First-principles data

In2GaP3 (Imm2) by LDA -> lattice constant a 4.011 Å, lattice constant b 12.05 Å, lattice constant c 5.700 Å, density 4.727 g/cm³, mean distance to the nearest neighbour 2.401 Å, shortest distance between two atoms 2.336 Å
ordered TaAs0.5P0.5 (Imm2) by r2SCAN (remark: doubtful: it includes the strain energy of another functional's geometry) -> formation energy -0.82 eV per atom
Ta2TiC3 (P-3m1), boron substitutional on carbon (BC) (next to 3 Ta and 3 Ti), 1 in 12 by PBEsol -> lattice constant a 3.119 Å, lattice constant c 7.614 Å, mean distance from the doped site to its 6 nearest neighbours 2.217 Å, change in volume per atom 0.753 %
HfSiC2 (R3m), neutral H interstitial, 28-atom cell, from the pure elements by r2SCAN -> formation energy 1.00 eV
Mg3Cu5 (Amm2) by PET-MAD-S 1.6 (machine-learned potential) -> volume 14.3 Å³ per atom
In3NAsSb (P3m1), (11-20) surface, 6.3 Å film by PBE -> ionization potential 4.77 eV
TaIrSi2 (Pmn2_1), (110) slab, 10.0 Å film by PBE -> mean distance to the nearest neighbour 2.448 Å, distance between the film's outermost nuclei 9.521 Å, shortest distance between two atoms 2.319 Å
PbGeBr2I2 (P2/m) by rVV10 (remark: doubtful) -> hole mass (harmonic mean over directions) 0.529 m_e
Sb4SeTe5 (C2/m), Si substituting for Sb (next to 2 Se and 4 Te), 25% Si by rev-vdW-DF2 (remark: doubtful) -> lattice constant a 20.43 Å
rutile hafnia, (110) slab, 3.5 Å film by PBE -> work function 5.84 eV [measured: HfO2 (phase not stated): work function 2.82 eV (apparent (Richardson) work function, above 1500 K, thermionic emission)]
MnSSe (P2/m), 2D sheet, 1 layer by rev-vdW-DF2 -> work function 5.51 eV
GaN (gallium(III) nitride), slab cut parallel to the (001) plane, about 8 Å thick, with Ti for the outermost Ga by PW91 -> density of states within about 0.2 eV of the Fermi level 0.413 states/eV per atom
zinc blende cadmium telluride by PBE -> calculated widest gap near the Fermi level 0.563 eV, calculated gap between filled and empty levels 0.563 eV [measured: band gap 1.44 eV (β, 300 K)]
Janus SnSSe (P3m1), 2D sheet, 3 layers by HSE06@PBE (remark: doubtful) -> electron affinity 4.84 eV
NbWTi2O8 (Immm) by PBEsol -> formation energy -2.72 eV per atom
ordered Mg0.5Zn0.5O (P3m1), neutral magnesium on the zinc site (MgZn), 36-atom cell, from the pure elements by r2SCAN (remark: doubtful: it includes the strain energy of another functional's geometry) -> formation energy -2.53 eV
NiAu (R-3m), (10-10) surface, 6.5 Å film by PBE -> net magnetic moment 0.30 μB per atom
MgY (P-6m2), neutral Y vacancy (next to 3 Mg and 9 Y), 24-atom cell by r2SCAN -> density of states within about 0.4 eV of the Fermi level 0.946 states/eV per atom
CdZnIn4O8 (F-43m) by PBE -> lattice constant a 9.201 Å
TaVP2 (Imm2), (100) slab, 6.5 Å film by PBE -> work function 4.77 eV
Ti2FeCo2Ga (Cmcm) by SevenNet-0 (machine-learned potential) -> transverse speed of sound in a polycrystal 2.476 km/s, elastic Debye temperature 353.6 K
ordered BiSbSe1.5Te1.5 (Cm), 2D sheet, 1 layer by LDA (remark: doubtful) -> electron affinity 4.87 eV
Hf2ZrS6 (P-31m), 2D sheet, 2 layers by PBE -> electron affinity 5.30 eV
TiHfCN (R3m), (11-20) slab, 6.3 Å film by PBE (remark: doubtful) -> density of states within about 0.2 eV of the Fermi level 0.432 states/eV per atom
Hf4TaS6Te4 (P-3m1), neutral Te interstitial, 45-atom cell, from the pure elements by rVV10 -> formation energy 2.83 eV
CoNiSi2 (Pmn21), (100) surface, 6.3 Å film by vdW-DF-C09 -> density of states within about 0.2 eV of the Fermi level 0.517 states/eV per atom
SnSi2CGe2 (Imm2), neutral germanium on the tin site (GeSn), 30-atom cell by PBE -> density of states within about 0.4 eV of the Fermi level 0.217 states/eV per atom
Mn2FeCo (Immm) by PBEsol -> net magnetic moment 1.61 μB per atom
Pd2Si (palladium silicide) (P31m), neutral palladium on the silicon site (PdSi) (site 1 of 2), 27-atom cell by PBE -> density of states within about 0.4 eV of the Fermi level 0.336 states/eV per atom
MgGaAlO4 (Imma), neutral missing aluminum atom (VAl), 28-atom cell, from the pure elements by PBE -> formation energy 11.62 eV
K2RuMoO6 (P4/mmm), neutral H interstitial, 30-atom cell, from the pure elements by PBE -> formation energy -0.09 eV
ordered Ta0.4Nb0.6N (P-6m2), titanium substitutional on tantalum (TiTa), 1 in 8 by PBE (remark: doubtful) -> density of states within about 0.4 eV of the Fermi level 0.163 states/eV per atom